Calculated properties

Crystal  System  Method  Result
[VO3Cl]²⁻ dianion in the aqueous phase  singlet tetrahedral complex  B3LYP-D4/C-PCM with no outer waters  internuclear distance of the V–Cl bond 2.311 Å; V–O(oxo) bond distance 1.667 Å
[VOCl(OH)3]²⁻ dianion in the aqueous phase  distorted trigonal bipyramidal, doublet  B3LYP-D4/C-PCM with no outer waters  internuclear distance of the V–Cl bond 2.520 Å; V–O(oxo) bond distance 1.634 Å; length of the shortest V–OH bond 1.924 Å; longest V–O(hydroxo) distance 1.935 Å
aqueous [VOCl2(OH)(H2O)2]  distorted octahedral, singlet  B3LYP-D4/C-PCM with no outer waters  internuclear distance of the V–Cl bond 2.312 Å; V–O(oxo) bond distance 1.565 Å; V–OH distance 1.767 Å; r_min(V–O_water) 2.154 Å; maximum V–O distance to coordinated water 2.357 Å
[VCl(OH)3(H2O)]⁻ in aqueous solution  trigonal bipyramidal, triplet  B3LYP-D4/C-PCM with no outer waters  internuclear distance of the V–Cl bond 2.445 Å; V–OH distance 1.887 Å; distance between vanadium and the coordinated water oxygen 2.182 Å